DFT results

Formula & Symmetry & Case & Theory & Result \\
\hline
orthorhombic AlRuSbS$_{2}$ & Pca2$_{1}$ & - & HSE06 hybrid DFT & calculated band-gap energy 1.74 eV \\
monoclinic AlMoO$_{4}$ & C2/m & - & r²SCAN, at 300 K with vibrations & vibrationally corrected r²SCAN volume at 300 K 9.92 Å3/atom \\
CsInTe2 & C2/c & - & r²SCAN+rVV10 & shear modulus μ 6 GPa; Young's modulus 16 GPa \\
cubic DyLu$_{3}$Hg$_{4}$ & Im$\bar{3}$m & - & GGA-PBEsol & Hubbard-I f-to-conduction-band excitation energy 4.5 eV \\
CsGaSb2 & Pna21, orthorhombic & - & r²SCAN+rVV10 & bulk modulus 24 GPa \\
AgBi4Rh7SnSe11 & R3 & - & r²SCAN+rVV10 & magnetization M 0.00 μB/atom \\
monoclinic CuSc$_{3}$O$_{5}$ & C2/c & element: Cu & harmonic phonons in HSE06 (as a correction to r²SCAN's) & per-axis RMS thermal displacement of Cu atoms at 0 K from HSE06 0.0479 Å; per-axis RMS thermal displacement of Cu atoms at 298 K from HSE06 0.099 Å \\
monoclinic CsMoOBr$_{2}$F$_{3}$ & C2/m & (001) surface & r²SCAN+rVV10 & surface formation energy 0.08 J/m2 \\